Calculated properties

compound	system	theory	remark	energy required for removal at the least strongly held site found, any ligands being taken from the surface [eV]
Ru(0001) surface carrying 7.9 adsorbed fluorine atoms per nm², with no termination before adsorption	removal of one surface atom as RuF4(g), cell area 0.76 nm²	r2SCAN+rVV10	not checked against measurements; an upper bound	6.96
initially bare Mo(100), after adsorbing 15.2 F per nm²	removal of one surface atom as MoF4(g), 0.79 nm² cell	r2SCAN+rVV10	not checked against measurements; an upper bound; r2SCAN+rVV10's magnetism here may be an artefact	4.81
Al(100) surface carrying 9.4 adsorbed oxygen atoms per nm², with no termination before adsorption	removal of one surface atom as AlO(g), cell area 1.27 nm²	r2SCAN+rVV10	not checked against measurements; a rebuilt layer, which a real surface needn't reach; an upper bound	7.11
initially bare Cu(100), after adsorbing 11.8 O per nm²	removal of one surface atom as CuO(g), 1.01 nm² cell	r2SCAN+rVV10	not checked against measurements; a rebuilt layer, which a real surface needn't reach; an upper bound	5.88
rearranged form of bare monoclinic HfO2(001), after adsorbing 8.5 HF per nm²	removal of one surface atom as H2O(g), 1.05 nm² cell	HSE06//r2SCAN+rVV10	not checked against measurements; a rebuilt layer, which a real surface needn't reach; an upper bound	0.54
Si0.5Ge0.5(100)-(2×1), with one H on each dimer atom, after replacing 3.3 H per nm² by F	removal of one surface atom as GeF4(g), cell area 1.23 nm²	HSE06//r2SCAN+rVV10	not checked against measurements; an upper bound; one random arrangement of the alloy	9.02
Ni(111) surface carrying 6.4 adsorbed chlorine atoms per nm², with no termination before adsorption	removal of one surface atom as Ni(g), cell area 0.62 nm²	r2SCAN+rVV10	not checked against measurements; an upper bound	5.71
initially bare Ir(111), after adsorbing 3.9 Cl per nm²	removal of one surface atom as Ir(g), 0.76 nm² cell	r2SCAN+rVV10	not checked against measurements; an upper bound	8.32